Calculated properties

Crystal, Space group, Method, Volume [Å³/atom]
tetragonal NbFeRh6, P4/mmm, r2SCAN, 14.0
YMg2Au2, P21/m, r2SCAN, 21.0